According to PBEsol, a complex of an O interstitial defect and the Al vacancy (Oᵢ–Vac_Al) in tetragonal vanadium trialuminide [I4/mmm] (Al vacancy at Wyckoff 2b, D0_22 structure) (remark: it's magnetic in only some functionals) has an O defect site moment along the supercell's total magnetic moment of 0.00 μB.